| Formula | Symmetry | Case | Functional | Remark | Isotropic ¹¹⁹Sn hyperfine coupling constant A_iso [MHz] | Anisotropic ¹¹⁹Sn hyperfine coupling constant b (A∥ = a + 2b) [MHz] |
|---|---|---|---|---|---|---|
| rutile SnO2 | P42/mnm | Zn on Sn's site next to a vacancy of O, charge +1, spin 1/2, about Cs symmetry, nucleus: Sn with 6 O at 2.04 to 2.08 Å, 4.77 Å from the atom with the most spin, mean of 2 alike | HSE06 | the isotropic part lacks core polarization | 13.1 | -1.17 |